At the PBEsol level, randomly placed Ag atoms on Al sites in CuAl2 (space group I4/mcm) (11.9 per 100 lattice sites, or 18% of the Al sites) shows a d_min(Ag–Ag) of 2.74 angstrom, a closest Ag···Cu contact of 2.58 angstrom, a closest Ag···Al contact of 2.61 angstrom, a d_min(Cu–Cu) of 2.34 angstrom, a closest Cu···Al contact of 2.46 angstrom and a d_min(Al–Al) of 2.67 angstrom.